Computed values

Within LDA, AsIn2Ni3 in R-3m (same cell size and shape as Mg2Ni3As) is found to have a calculated band gap of 0.00 eV.
BPdPt in P2/m ((001) plane strained biaxially by +2.25%) was studied in HSE06, where its calculated band gap equals 0.00 eV.
Within r2SCAN, Ag2S4SnZn in I-42m is found to have a calculated band gap of 0.67 eV.
Within r2SCAN, LuSe4Ta in P2/c (pressure: 1 GPa) is found to have a calculated band gap of 0.74 eV.
IrMnO4 in P2/m (+2% biaxial strain in (100), no Poisson relaxation) was studied in r2SCAN+rVV10 (remark: doubtful), where its calculated band gap equals 0.00 eV.
Cr2Ge2Sc in I4/mmm ((001) plane strained biaxially by -1.5%) was studied in HSE06, where its calculated band gap equals 0.00 eV.
Within HSE06, AsBi2Ca6N in Fm-3m is found to have a calculated band gap of 0.90 eV.
Within OFR2, CoK2Pd2S4 in Fmmm (magnetic ordering: ferromagnetic) is found to have a calculated band gap of 0.29 eV.
Within SCAN+rVV10, CoNbPt2 in P4/mmm is found to have a calculated band gap of 0.00 eV.
Within r2SCAN+rVV10, MoS6V2 in P-1 is found to have a calculated band gap of 0.00 eV.
Within N12-SX, Cu2GeSe3 in Cmc21 (-0.5% biaxial strain in the (010) plane) is found to have a calculated band gap of 0.91 eV. Measurements on unstrained Cu2GeSe3 (Imm2) find a band gap of 0.8 eV.
Within BEEF-vdW, Mn3Fe2Co2 in R3m (+1% biaxial strain in the (0001) plane) is found to have a calculated band gap of 0.00 eV.
GeNiSiZr2 in C2/m was studied in HSE06, where its calculated band gap equals 0.00 eV.
Al4IrNi2Pt in I4mm (+3% strain along [110], no Poisson relaxation) was studied in PBEsol, where its calculated band gap equals 0.00 eV.
Within HSE03, BiGe2ScTe5 in R3m is found to have a calculated band gap of 0.17 eV.
Pt7Pd in Fm-3m (at 3 GPa) was studied in HSE06, where its calculated band gap equals 0.00 eV.